aluminum oxyhydroxide (R3m) by r²SCAN → hydrostatic piezoelectric coefficient d_h 17.2 pC/N, minimum principal strain per unit electric field along the polar axis 1.1 pC/N, max. piezoelectric shear coefficient d_shear 11.0 pC/N, maximum thickness-shear mode (TSM) coupling k² 23.1 %
Si2C5 (Pna21) by r²SCAN → hydrostatic piezoelectric coefficient d_h 11.1 pC/N, max. piezoelectric shear coefficient d_shear 40.4 pC/N, maximum thickness-shear mode (TSM) coupling k² 17.5 %
Br3Cl3LiNaSn2 (R3) by r²SCAN+rVV10 → hydrostatic piezoelectric coefficient d_h 57.9 pC/N, minimum principal strain per unit electric field along the polar axis 16.4 pC/N, maximum thickness-shear mode (TSM) coupling k² 30.6 %
Li2NaO4P (Pmn2_1) by r²SCAN → hydrostatic piezoelectric coefficient d_h 2.3 pC/N, minimum principal strain per unit electric field along the polar axis -5.8 pC/N, max. piezoelectric shear coefficient d_shear 14.3 pC/N, maximum thickness-shear mode (TSM) coupling k² 8.7 %
Mg4Te3S (P3m1) by r²SCAN+rVV10 → hydrostatic piezoelectric coefficient d_h 1.1 pC/N, minimum principal strain per unit electric field along the polar axis -4.9 pC/N, max. piezoelectric shear coefficient d_shear 16.1 pC/N, maximum thickness-shear mode (TSM) coupling k² 5.7 %
Zr3GeO8 (I-42m) by r²SCAN → hydrostatic piezoelectric coefficient d_h 0.0 pC/N, max. piezoelectric shear coefficient d_shear 79.5 pC/N, maximum thickness-shear mode (TSM) coupling k² 43.0 %
MgSiN2 (Pna21) by r²SCAN → hydrostatic piezoelectric coefficient d_h 0.1 pC/N, minimum principal strain per unit electric field along the polar axis 0.0 pC/N, max. piezoelectric shear coefficient d_shear 0.8 pC/N, maximum thickness-shear mode (TSM) coupling k² 0.1 %, clamped-film sensing figure of merit 1.2 GV/m
TaO(PO4) (Cc) by r²SCAN → hydrostatic piezoelectric coefficient d_h 15.3 pC/N, max. piezoelectric shear coefficient d_shear 66.2 pC/N, maximum thickness-shear mode (TSM) coupling k² 31.0 %
CaCuGeLiS4 (Pc) by r²SCAN → hydrostatic piezoelectric coefficient d_h 5.3 pC/N, max. piezoelectric shear coefficient d_shear 39.8 pC/N, maximum thickness-shear mode (TSM) coupling k² 19.7 %, clamped-film sensing figure of merit 10.8 GV/m
BNO12Ti6 (P-6) by r²SCAN → hydrostatic piezoelectric coefficient d_h 0.0 pC/N, max. piezoelectric shear coefficient d_shear 1.5 pC/N, maximum thickness-shear mode (TSM) coupling k² 0.1 %
Li2ScAlS4 (C2) by r²SCAN → hydrostatic piezoelectric coefficient d_h 20.3 pC/N, minimum principal strain per unit electric field along the polar axis -13.4 pC/N, max. piezoelectric shear coefficient d_shear 38.6 pC/N, maximum thickness-shear mode (TSM) coupling k² 18.1 %